Computed values

compound, symmetry, case, theory, result
Ag2GaBSSe3, P1, "+2% biaxial strain in the (001) plane, other dimensions held", r2SCAN, mean NN distance 2.214 Å; min. Ag–1NN distance 2.533 Å; maximum distance from Ag to its first-shell neighbors 2.802 Å
Rb2AuCuSe2, C2/m, "+2% uniaxial strain along [001], other dimensions held", r2SCAN, mean NN distance 2.714 Å; min. Rb–1NN distance 3.495 Å; maximum distance from Rb to its first-shell neighbors 3.751 Å
K2YO6Br, Fm-3m, on the lattice of K2YO6I, r2SCAN, mean NN distance 2.086 Å; avg. NN distance at the Br site (6 neighbors) 1.819 Å
AuInI4, I-4, on the lattice of AgInI4, HSE06, mean NN distance 2.758 Å; avg. NN distance at the Au site (4 neighbors) 2.808 Å
Lu2O2S, P63/mmc, on the lattice of Sc2O2S, r2SCAN, mean NN distance 2.235 Å; avg. NN distance at the Lu site (4 neighbors) 2.143 Å
La2Br4ICl, Amm2, +3.6% shear strain between [010] and [100], r2SCAN, mean NN distance 3.012 Å; min. Cl–1NN distance 2.822 Å; maximum distance from Cl to its first-shell neighbors 2.822 Å
Y4PSb3, Cmmm, on the lattice of Sc4PSb3, r2SCAN, mean NN distance 2.827 Å; avg. NN distance at the Y site (6 neighbors) 2.877 Å
Cd4S3Se, I4/mmm, "+2% uniaxial strain along [100], other dimensions held", r2SCAN, mean NN distance 2.727 Å; min. Cd–1NN distance 2.682 Å; maximum distance from Cd to its first-shell neighbors 2.826 Å
Nb4Ti3Mo2, P-3m1, on the lattice of Nb4W3Mo2, r2SCAN, mean NN distance 2.749 Å; first-shell ⟨d⟩ at the Ti site 2.931 Å
Ba2HFI2, P-4m2, on the lattice of Ba2HFBr2, r2SCAN, mean NN distance 2.884 Å; avg. NN distance at the I site (9 neighbors) 3.453 Å
In3GaP3As, Amm2, "+3% biaxial strain in the (001) plane, other dimensions held", HSE06, mean NN distance 2.523 Å; min. Ga–1NN distance 2.448 Å; maximum distance from Ga to its first-shell neighbors 2.556 Å
Na2BiInS4, P2/m, on the lattice of Na2BiInSe4, r2SCAN, mean NN distance 2.841 Å; avg. NN distance at the S site (6 neighbors) 2.956 Å